Computed values

Task: estimate the DFT (r2SCAN) result for the (010) surface of Hf3Ti2C2N3 in Imm2 (8.9 Å film).
Answer: mean distance to the nearest neighbour 2.142 Å, distance between the film's outermost nuclei 6.849 Å and shortest distance between two atoms 2.028 Å

Task: estimate the DFT (r2SCAN) result for a (101)-oriented tetragonal Ti5TaIn4 surface in P4/mmm (11.7 Å film).
Answer: mean distance to the nearest neighbour 2.821 Å, distance between the film's outermost nuclei 10.99 Å and shortest distance between two atoms 2.588 Å

Task: estimate the hybrid DFT (HSE06) result for a (110)-oriented tetragonal KTaN2 surface in I-42d (4.1 Å film).
Answer: mean distance to the nearest neighbour 2.054 Å, distance between the film's outermost nuclei 2.744 Å and shortest distance between two atoms 1.777 Å

Task: estimate the DFT (r2SCAN) result for the (0001) surface of Rh3In4 in R-3m (21.7 Å film).
Answer: mean distance to the nearest neighbour 2.727 Å, distance between the film's outermost nuclei 20.14 Å and shortest distance between two atoms 2.697 Å

Task: estimate the DFT (r2SCAN) result for a (0001)-oriented hcp Ca surface (12.8 Å film).
Answer: mean distance to the nearest neighbour 3.907 Å, distance between the film's outermost nuclei 9.639 Å and shortest distance between two atoms 3.907 Å

Q: What does DFT-PBEsol give for a (010)-oriented monoclinic BaAgSbSe3 surface in P21/m (8.5 Å film)?
A: The mean distance to the nearest neighbour is 2.684 Å, the distance between the film's outermost nuclei is 7.236 Å and the shortest distance between two atoms is 2.534 Å.

Task: estimate the DFT (r2SCAN) result for a (110)-oriented cubic AuBi surface in Fm-3m (6.2 Å film).
Answer: mean distance to the nearest neighbour 2.848 Å, distance between the film's outermost nuclei 3.974 Å and shortest distance between two atoms 2.819 Å

Task: estimate the DFT (r2SCAN) result for a (100)-oriented orthorhombic Sn2Ge3C surface in Imm2 (5.8 Å film).
Answer: mean distance to the nearest neighbour 2.197 Å, distance between the film's outermost nuclei 4.508 Å and shortest distance between two atoms 1.920 Å